| Crystal | Symmetry | System | Theory | Result |
|---|---|---|---|---|
| Si<sub>6</sub>Ta<sub>2</sub>Zr | C222 | biaxially strained by -1.6% in the (010) plane | LAK | electronic DOS in a window of about ±0.2 eV centered on the Fermi energy 0.195 states/eV per atom |
| O<sub>5</sub>RuW | I4mm | under 6 GPa | DFT-PBEsol | electronic DOS in a window of about ±0.2 eV centered on the Fermi energy 0.587 states/eV per atom; DOS spin polarization near E<sub>F</sub> -11.07 %; maximum spin magnetic moment on a single atom 0.288 μ_B |
| Si<sub>2</sub>Sn | P3m1 | in the GeSi<sub>2</sub> lattice | DFT (LDA) | electronic DOS in a window of about ±0.2 eV centered on the Fermi energy 0.090 states/eV per atom |
| MoTa | R-3m | - | TPSS | electronic DOS in a window of about ±0.2 eV centered on the Fermi energy 0.896 states/eV per atom |